Calculated properties

Ag₂Ti₄O₉ (P3̄c1, no. 165) | Meep, on r2SCAN with the gap of HSE06 | flat-lens zone efficiency η under 365 nm illumination 87 %
Sc2Ti3O9 (Cmc21) | Meep, on r2SCAN with the gap of HSE06 | flat-lens zone efficiency η under 365 nm illumination 77 %